Simulation summary

r2SCAN on r2SCAN+rVV10 geometries predicts that intact adsorbed AlMe on bare Cu(111) (coverage 1.14 per nm²) has a work function with the adsorbate of 4.41 eV.

r2SCAN on r2SCAN+rVV10 geometries gives reacted EtSH (split into C2H5S (on Ti) and H (on Ti)) on bare Ti(0001) surface (0.84 nm⁻² coverage) (remark: other products may be lower) a work function with the adsorbate of 3.93 eV.

r2SCAN on r2SCAN+rVV10 geometries predicts that intact adsorbed TaF5 on Ir(111), with a quarter layer of O in fcc hollows (2×2) (coverage 0.98 per nm²) (remark: a bond of the surface opens) has a work function with the adsorbate of 6.77 eV.